First-principles data

Compound & Case & Method & Remark & Migration energy of the Ti–vacancy pair on Rh sites along [$\bar{1}$01] [eV] & Migration energy of the Ti–vacancy pair on Rh sites along [1$\bar{2}$1] [eV] \\
\hline
Ti diffusion along the coincidence interface of Rh(111) with Ti-terminated TiN(111) & matched at 16:13 surface cells, rotated by 13.9°, TiN strained by -0.4% and -0.4% & DFT (PBEsol) & the same calculation in r2SCAN missed its lab check; an idealized interface; metastable, as the host can rebuild around the defect & 2.01 & 2.01 \\